Computed values

When bis(ethylcyclopentadienyl)ruthenium adsorbed on a full inhibitor layer of benzenethiol (bound by PhSH → C6H5* + S* + ½ H2; 1.9 per nm²) on bare ruthenium(0001) (at a gas pressure of 10 Pa, in a 1.57 nm² simulation cell) is calculated with transition-state theory on optB88-vdW//r2SCAN+rVV10 (remark: not checked against measurements; with estimated vibrations), the log10 of the equilibrium fractional coverage by the intact molecule, ignoring reactions (250 °C) is -5.4. We ran transition-state theory on HSE06-D3(BJ)//r2SCAN+rVV10 on MoO2Cl2 adsorbed on a full inhibitor layer of benzenethiol (bound by PhSH + NH2* → C6H5S* + NH3; 3.4 per nm²), less one molecule per cell, on NH₂/NH-terminated amorphous Si₃N₄ (4.3 NH₂/nm², 4.3 NH/nm²) (at a gas pressure of 10 Pa, in a 1.16 nm² simulation cell) (remark: not checked against measurements; one patch of a glass that a learned potential made; the slab has a lower form; with estimated vibrations) and found that its log10 of the equilibrium fractional coverage by the intact molecule, ignoring reactions (400 °C) is -3.6. We ran transition-state theory on rev-vdW-DF2//r2SCAN+rVV10 on dichlorobis(cyclopentadienyl)hafnium adsorbed on O-covered TiN(111) (1 ML O in the sites the next N layer would occupy), 1/3 of the O carrying H (at a gas pressure of 10 Pa, in a 0.93 nm² simulation cell) (remark: not checked against measurements) and found that its log10 of the equilibrium fractional coverage by the intact molecule, ignoring reactions (250 °C) is -5.9. When hexamethyldisilazane adsorbed on OH-terminated amorphous SiO₂ (4.1 OH nm⁻²) (at a gas pressure of 10 Pa, in a 1.45 nm² simulation cell) is calculated with transition-state theory on ωB97M-V//r2SCAN+rVV10 (remark: not checked against measurements; one patch of a glass that a learned potential made; the reference surface relaxed to a lower form; the slab has a lower form), the log10 of the equilibrium fractional coverage by the intact molecule, ignoring reactions (250 °C) is -4.9. When tetrakis(tert-butoxo)hafnium adsorbed on a full inhibitor layer of acetic acid (bound by AcOH → C2H3O2* + ½ H2; 7.4 per nm²), less one molecule per cell, on bare tungsten(110) (at a gas pressure of 10 Pa, in a 1.48 nm² simulation cell) is calculated with transition-state theory on rev-vdW-DF2//r2SCAN+rVV10 (remark: not checked against measurements; with estimated vibrations), the log10 of the equilibrium fractional coverage by the intact molecule, ignoring reactions (250 °C) is -12.9. When tetrakis(tert-butoxo)hafnium adsorbed on a full inhibitor layer of acetylacetone (enol) (bound by Hacac → C5H7O2* + ½ H2; 2.7 per nm²) on bare copper(111) (at a gas pressure of 10 Pa, in a 1.48 nm² simulation cell) is calculated with transition-state theory on optB88-vdW//r2SCAN+rVV10 (remark: not checked against measurements; the inhibitors move aside, over an unknown barrier; with estimated vibrations), the log10 of the equilibrium fractional coverage by the intact molecule, ignoring reactions (250 °C) is -7.5. We ran transition-state theory on r2SCAN+rVV10 on HfCl4 adsorbed on a full inhibitor layer of acetylacetone (enol) (bound by Hacac → C5H7O2* + ½ H2; 3.3 per nm²), less one molecule per cell, on bare molybdenum(110) (at a gas pressure of 10 Pa, in a 1.54 nm² simulation cell) (remark: not checked against measurements; with estimated vibrations) and found that its log10 of the equilibrium fractional coverage by the intact molecule, ignoring reactions (250 °C) is -0.1. When butanethiol adsorbed on GaN(0001) with 3/4 ML OH and 1/4 ML H₂O on the top-layer Ga atoms (at a gas pressure of 10 Pa, in a 1.05 nm² simulation cell) is calculated with transition-state theory on HSE06-D3(BJ)//r2SCAN+rVV10 (remark: not checked against measurements; the polar slab has an unscreened field; the slab has a lower form), the log10 of the equilibrium fractional coverage by the intact molecule, ignoring reactions (250 °C) is -7.5. When MoO2Cl2 adsorbed on a full inhibitor layer of chlorotrimethylsilane (bound by SiMe3Cl + H* → SiC3H9* + HCl; 2.7 per nm²) on OH-terminated amorphous Al₂O₃ (7.2 OH nm⁻²) (at a gas pressure of 10 Pa, in a 1.11 nm² simulation cell) is calculated with transition-state theory on r2SCAN+rVV10 (remark: not checked against measurements; one patch of a glass that a learned potential made; the slab has a lower form; with estimated vibrations), the log10 of the equilibrium fractional coverage by the intact molecule, ignoring reactions (400 °C) is -9.5. We ran transition-state theory on HSE06-D3(BJ)//r2SCAN+rVV10 on tricarbonyl(trimethylenemethane)ruthenium adsorbed on a full inhibitor layer of acetic acid (bound by AcOH + OH* → C2H3O2* + H2O; 5.6 per nm²) on Cu₂O(100) model of the Cu native oxide, with 5.6 bridging OH sites per nm² (at a gas pressure of 10 Pa, in a 1.43 nm² simulation cell) (remark: not checked against measurements; with estimated vibrations) and found that its log10 of the equilibrium fractional coverage by the intact molecule, ignoring reactions (250 °C) is -10.2. When dimethylbis(methylcyclopentadienyl)hafnium adsorbed on a full inhibitor layer of (dimethylamino)trimethylsilane (bound by SiMe3(NMe2) + H* → SiC3H9* + C2H7N; 2.5 per nm²), less one molecule per cell, on OH-terminated amorphous HfO₂ (6.7 OH nm⁻²) (at a gas pressure of 10 Pa, in a 1.19 nm² simulation cell) is calculated with transition-state theory on ωB97M-V//r2SCAN+rVV10 (remark: not checked against measurements; one patch of a glass that a learned potential made; with estimated vibrations), the log10 of the equilibrium fractional coverage by the intact molecule, ignoring reactions (250 °C) is -3.4. When bis(ethylcyclopentadienyl)ruthenium adsorbed on a full inhibitor layer of butanethiol (bound by BuSH + OH* → C4H9S* + H2O; 3.1 per nm²) on amorphous Ta2O5 with 4.7 OH per nm² (1.27 nm² cell, gas at 10 Pa) is calculated with transition-state theory on ωB97M-V//r2SCAN+rVV10 (remark: not checked against measurements; one patch of a glass that a learned potential made; the slab has a lower form; with estimated vibrations), the log10 of the equilibrium fractional coverage by the intact molecule, ignoring reactions (250 °C) is -5.6. When HfCl4 adsorbed on a full inhibitor layer of (dimethylamino)trimethylsilane (bound by SiMe3(NMe2) + H* → SiC3H9* + C2H7N; 3.0 per nm²), less one molecule per cell, on hydroxylated m-ZrO₂(1̄11) with 4.5 bridging OH/nm² (at a gas pressure of 10 Pa, in a 1.33 nm² simulation cell) is calculated with transition-state theory on r2SCAN+rVV10 (remark: not checked against measurements; with estimated vibrations), the log10 of the equilibrium fractional coverage by the intact molecule, ignoring reactions (250 °C) is 0.0. We ran transition-state theory on optB88-vdW//r2SCAN+rVV10 on MoO2Cl2 adsorbed on a full inhibitor layer of trimethoxy(propyl)silane (bound by Si(nPr)(OMe)3 → SiC5H13O2* + CH3O*; 1.3 per nm²) on bare TiSi₂ (C54) (001) (at a gas pressure of 10 Pa, in a 1.57 nm² simulation cell) (remark: not checked against measurements; the slab has a lower form; with estimated vibrations) and found that its log10 of the equilibrium fractional coverage by the intact molecule, ignoring reactions (400 °C) is 0.0. When HfCl4 adsorbed on a full inhibitor layer of acetylacetone (enol) (bound by Hacac → C5H7O2* + ½ H2; 2.4 per nm²), less one molecule per cell, on bare platinum(111) (at a gas pressure of 10 Pa, in a 1.67 nm² simulation cell) is calculated with transition-state theory on rev-vdW-DF2//r2SCAN+rVV10 (remark: not checked against measurements; with estimated vibrations), the log10 of the equilibrium fractional coverage by the intact molecule, ignoring reactions (250 °C) is 0.0.